DFT results

compound; case; method; remark; average cation charge from Bader analysis in cation layer 13 [e]; average cation charge from Bader analysis in cation layer 14 [e]; average cation charge from Bader analysis in cation layer 15 [e]; average cation charge from Bader analysis in cation layer 16 [e]
metal-ferroelectric-metal stack of (001)-oriented P4mm PbTiO3 and Ir(001) electrodes at zero bias; 16 cation planes thick, ending in TiO2 below and PbO above, fcc Ir strained to fit the film, abrupt single-domain model, polarized away from the top interface, planes counted from the interface that the polarization points away from; r2SCAN+rVV10; not checked against measurements; 1.43; 2.28; 1.43; 2.04